Calculations on MoSSe₃W in P3m1, #156 (superlattice with 1/1 periodicity) with CHGNet 0.3.0+D3(BJ) (machine-learned potential) yield a volume of 19 Å³ per atom.

With DFT (PBEsol), we obtain for Mg6O4SeS in P-3m1 (1 + 1 superlattice) a volume of 12 Å³ per atom.